Crystal, Case, Functional, Remark, Result
interstitial H in amorphous In-Ga-Zn oxide (In:Ga:Zn = 2:3:1), "Fermi level at the conduction band minimum, against ½H2", HISS, "a learned potential made the glass; the activation energy is too high, to judge by measurements", "sample-to-sample σ of the lowest-site formation energy plus long-range migration barrier, q = +1 0.14 eV"
a-InGaZnO4:H_i, "E_F at the CBM, referenced to ½H2", HSE06, "a learned potential made the glass; the activation energy is too high, to judge by measurements", "sample-to-sample σ of the lowest-site formation energy plus long-range migration barrier, q = +1 0.07 eV"
an O vacancy in amorphous In-Zn oxide (In:Zn = 1:3), "Fermi level at the conduction band minimum, against ½O2", HISS, a learned potential made the glass; not checked against measurements, "sample-to-sample σ of the lowest-site formation energy plus long-range migration barrier, q = +2 0.35 eV"
interstitial H in amorphous In-Ga-Zn-O with an In:Ga:Zn atomic ratio of 2:1:2, "E_F at the CBM, referenced to ½H2", r2SCAN, "a learned potential made the glass; the activation energy is too high, to judge by measurements", "sample-to-sample σ of the lowest-site formation energy plus long-range migration barrier, q = +1 0.12 eV"
H interstitial in amorphous In-Ga-O (In:Ga = 1:5), "E_F at the CBM, referenced to ½H2", HISS, "a learned potential made the glass; the activation energy is too high, to judge by measurements", "sample-to-sample σ of the lowest-site formation energy plus long-range migration barrier, q = +1 0.08 eV"
"V_O defect in amorphous In-Ga-Zn oxide, In/Ga/Zn = 3/2/1", "E_F at the CBM, referenced to ½O2", HSE06, a learned potential made the glass; not checked against measurements, "sample-to-sample σ of the lowest-site formation energy plus long-range migration barrier, q = +2 0.20 eV"
interstitial H in amorphous In-Ga-Zn-O with an In:Ga:Zn atomic ratio of 1:1:4, "E_F at the CBM, referenced to ½H2", HISS, "a learned potential made the glass; the activation energy is too high, to judge by measurements", "sample-to-sample σ of the lowest-site formation energy plus long-range migration barrier, q = +1 0.14 eV"
"V_O defect in amorphous In-Ga-Zn oxide, In/Ga/Zn = 5/1/3", "E_F at the CBM, referenced to ½O2", DD-PBE0, a learned potential made the glass; not checked against measurements, "sample-to-sample σ of the lowest-site formation energy plus long-range migration barrier, q = +2 0.28 eV"
interstitial H in amorphous In-Zn oxide (In:Zn = 1:2), "Fermi level at the conduction band minimum, against ½H2", HSE06 (relaxed in HSE06), "a learned potential made the glass; the activation energy is too high, to judge by measurements", "sample-to-sample σ of the lowest-site formation energy plus long-range migration barrier, q = +1 0.08 eV"
an O vacancy in amorphous In-Ga oxide (In:Ga = 3:1), "Fermi level at the conduction band minimum, against ½O2", HSE06 (relaxed in HSE06), a learned potential made the glass; not checked against measurements, "sample-to-sample σ of the lowest-site formation energy plus long-range migration barrier, q = +2 0.26 eV"
H interstitial in amorphous Ga-Zn-O (Ga:Zn = 1:2), "E_F at the CBM, referenced to ½H2", HISS, "a learned potential made the glass; the activation energy is too high, to judge by measurements", "sample-to-sample σ of the lowest-site formation energy plus long-range migration barrier, q = +1 0.13 eV"
"V_O defect in amorphous In-Ga-Zn oxide, In/Ga/Zn = 2/1/1", "E_F at the CBM, referenced to ½O2", DD-PBE0, a learned potential made the glass; not checked against measurements, "sample-to-sample σ of the lowest-site formation energy plus long-range migration barrier, q = +2 0.27 eV"
interstitial H in amorphous In-Ga-Zn-O with an In:Ga:Zn atomic ratio of 2:2:1, "E_F at the CBM, referenced to ½H2", HSE06 (relaxed in HSE06), "a learned potential made the glass; the activation energy is too high, to judge by measurements", "sample-to-sample σ of the lowest-site formation energy plus long-range migration barrier, q = +1 0.10 eV"
H interstitial in amorphous In-Zn-O (In:Zn = 1:1), "E_F at the CBM, referenced to ½H2", HSE06 (relaxed in HSE06), "a learned potential made the glass; the activation energy is too high, to judge by measurements", "sample-to-sample σ of the lowest-site formation energy plus long-range migration barrier, q = +1 0.09 eV"
interstitial H in amorphous In-Ga-Zn-O with an In:Ga:Zn atomic ratio of 1:3:6, "E_F at the CBM, referenced to ½H2", r2SCAN, "a learned potential made the glass; the activation energy is too high, to judge by measurements", "sample-to-sample σ of the lowest-site formation energy plus long-range migration barrier, q = +1 0.05 eV"
an O vacancy in amorphous In-Ga oxide (In:Ga = 2:1), "Fermi level at the conduction band minimum, against ½O2", HISS, a learned potential made the glass; not checked against measurements, "sample-to-sample σ of the lowest-site formation energy plus long-range migration barrier, q = +2 0.35 eV"